Computed values

With DFT-LDA, we obtain for Ta2VFe3 in R-3m (spins parallel) (remark: doubtful) an atomic volume of 12.5 A^3/atom.